With DFT-r2SCAN, we obtain for ordered Mg0.5Zn0.5S (space group P3m1) (at 300 K) a phonon thermal conductivity along the a axis of 19 W/(m·K), a lattice contribution to the b-axis thermal conductivity of 19 W/(m·K) and a κL,c of 15 W/(m·K). Calculations on CuBiP2Se6 (space group R-3) (at 300 K) with r2SCAN+rVV10 yield a phonon thermal conductivity along the a axis of 1.2 W/(m·K), a lattice contribution to the b-axis thermal conductivity of 1.2 W/(m·K) and a κL,c of 0.52 W/(m·K). Calculations on In4HgAs4Se (space group R3m) (at 300 K) with r2SCAN+rVV10 yield a lattice thermal conductivity of 2.9 W/(m·K), a kL (no isotope scattering) of 2.9 W/(m·K), a κph with boundary scattering for 100 nm grains of 2.2 W/(m·K), a lattice thermal diffusivity αL of 2.1 mm²/s, a volumetric heat capacity at constant volume of 1.40 MJ/(m³ K) and a heat-capacity-weighted mean anharmonic linewidth relative to frequency (%) of 2.5. With DFT-r2SCAN, we obtain for Zn3B7O13F (space group R3c) (at 300 K) a phonon thermal conductivity along the a axis of 5.0 W/(m·K), a lattice contribution to the b-axis thermal conductivity of 5.0 W/(m·K) and a κL,c of 6.1 W/(m·K).